DFT results

pseudomorphic Ni on Rh(111); rev-vdW-DF2 (remark: the same calculation in r2SCAN+rVV10 missed its lab check on wetting); formation energy per atom of monolayer 1 relative to the unstrained bulk metal (negative = wetting) 0.11 eV; incremental formation energy per atom of layer 2 vs. unstrained bulk metal 0.11 eV; incremental formation energy per atom of layer 3 vs. unstrained bulk metal 0.18 eV; change in surface energy on adding the first monolayer, relative to the bulk metal 0.28 J/m^2; energy cost per atom of placing the first monolayer in the second layer, with the substrate's top layer above it -0.01 eV
pseudomorphic Mg on Hf(0001); r2SCAN+rVV10 (remark: this method missed its lab check on wetting; the slab's magnetism may be an artefact); formation energy per atom of monolayer 1 relative to the unstrained bulk metal (negative = wetting) -0.48 eV; incremental formation energy per atom of layer 2 vs. unstrained bulk metal -0.12 eV; incremental formation energy per atom of layer 3 vs. unstrained bulk metal -0.06 eV; change in surface energy on adding the first monolayer, relative to the bulk metal -0.88 J/m^2; mean adatom binding energy in the first ML, gas-phase atom reference (positive = bound) 2.30 eV; energy cost per atom of placing the first monolayer in the second layer, with the substrate's top layer above it 0.95 eV
pseudomorphic niobium on a bare ZrN (100) surface; r2SCAN+rVV10 (remark: this method missed its lab check on wetting); formation energy per atom of monolayer 1 relative to the unstrained bulk metal (negative = wetting) 1.10 eV; incremental formation energy per atom of layer 2 vs. unstrained bulk metal -0.28 eV; incremental formation energy per atom of layer 3 vs. unstrained bulk metal -0.29 eV; change in surface energy on adding the first monolayer, relative to the bulk metal 1.69 J/m^2; mean adatom binding energy in the first ML, gas-phase atom reference (positive = bound) 5.66 eV
pseudomorphic Cu on V(100); PBEsol (remark: the same calculation in r2SCAN+rVV10 missed its lab check on wetting); formation energy per atom of monolayer 1 relative to the unstrained bulk metal (negative = wetting) -0.17 eV; incremental formation energy per atom of layer 2 vs. unstrained bulk metal -0.10 eV; incremental formation energy per atom of layer 3 vs. unstrained bulk metal 0.09 eV; change in surface energy on adding the first monolayer, relative to the bulk metal -0.31 J/m^2; mean adatom binding energy in the first ML, gas-phase atom reference (positive = bound) 4.25 eV; energy cost per atom of placing the first monolayer in the second layer, with the substrate's top layer above it 0.97 eV
pseudomorphic Ta film on Ru(0001); r2SCAN+rVV10 (remark: this method missed its lab check on wetting); formation energy per atom of monolayer 1 relative to the unstrained bulk metal (negative = wetting) 0.26 eV; incremental formation energy per atom of layer 2 vs. unstrained bulk metal 0.33 eV; incremental formation energy per atom of layer 3 vs. unstrained bulk metal 0.48 eV; change in surface energy on adding the first monolayer, relative to the bulk metal 0.65 J/m^2; mean adatom binding energy in the first ML, gas-phase atom reference (positive = bound) 8.05 eV; energy cost per atom of placing the first monolayer in the second layer, with the substrate's top layer above it -0.16 eV
pseudomorphic Ru film on Ir(100); PBEsol (remark: the same calculation in r2SCAN+rVV10 missed its lab check on wetting); formation energy per atom of monolayer 1 relative to the unstrained bulk metal (negative = wetting) 0.18 eV; incremental formation energy per atom of layer 2 vs. unstrained bulk metal 0.03 eV; incremental formation energy per atom of layer 3 vs. unstrained bulk metal 0.14 eV; change in surface energy on adding the first monolayer, relative to the bulk metal 0.40 J/m^2; mean adatom binding energy in the first ML, gas-phase atom reference (positive = bound) 7.59 eV; energy cost per atom of placing the first monolayer in the second layer, with the substrate's top layer above it -0.33 eV
pseudomorphic W film on Ag(110); PBEsol (remark: the same calculation in r2SCAN+rVV10 missed its lab check on wetting); formation energy per atom of monolayer 1 relative to the unstrained bulk metal (negative = wetting) 3.63 eV; incremental formation energy per atom of layer 2 vs. unstrained bulk metal -0.47 eV; incremental formation energy per atom of layer 3 vs. unstrained bulk metal 0.09 eV; change in surface energy on adding the first monolayer, relative to the bulk metal 5.01 J/m^2; mean adatom binding energy in the first ML, gas-phase atom reference (positive = bound) 5.51 eV; energy cost per atom of placing the first monolayer in the second layer, with the substrate's top layer above it -1.05 eV
pseudomorphic hafnium on a bare TaC (100) surface; RPBE (remark: the same calculation in r2SCAN+rVV10 missed its lab check on wetting); formation energy per atom of monolayer 1 relative to the unstrained bulk metal (negative = wetting) 0.02 eV; incremental formation energy per atom of layer 2 vs. unstrained bulk metal -0.14 eV; incremental formation energy per atom of layer 3 vs. unstrained bulk metal 0.09 eV; change in surface energy on adding the first monolayer, relative to the bulk metal 0.03 J/m^2; mean adatom binding energy in the first ML, gas-phase atom reference (positive = bound) 5.87 eV